Calculated properties

1. Al-terminated Al3Ti(110) with H at the transition state for inward diffusion, H at 1.4 at./nm², between its strongest binding sites 0 to 2.15 Å and 2.15 to 5 Å under the surface: rev-vdW-DF2 height of H above the clean surface's top atoms -2.40 Å, distance from H to the nearest Ti 1.80 Å, distance from H to the nearest Al 1.83 Å, Bader charge of H -0.93 e
2. atomic H on the N-terminated ε-TaN(10-11) surface, the most weakly bound atom of an adsorbed layer of 9.5 H atoms/nm² (8 per cell), with the others left on the surface, most stable site: rev-vdW-DF2 height of H above the clean surface's top atoms 1.05 Å, distance from H to the nearest N 1.03 Å, distance from H to the nearest other H of the layer 2.44 Å, Bader charge of H 0.41 e
3. Si-terminated ZrSi2(021) with H at the transition state for inward diffusion, axes c < a < b, 1.6 H atoms/nm², between its most stable site on the surface and that up to 2.58 Å deep: rev-vdW-DF2 height of H above the clean surface's top atoms -1.05 Å, distance from H to the nearest Si 1.63 Å, distance from H to the nearest Zr 2.05 Å, Bader charge of H -0.67 e
4. one H-for-Al substitution 2.8 Å deep in RuAl(100) with Al termination, H sitting off-center within the vacancy, E_f of the vacancy included: rev-vdW-DF2 height of H above the clean surface's top atoms -3.82 Å, displacement of H from the lattice site 1.12 Å, distance from H to the nearest Ru 1.81 Å, distance from H to the nearest Al 2.09 Å, Bader charge of H -0.20 e, largest displacement of a host atom 0.14 Å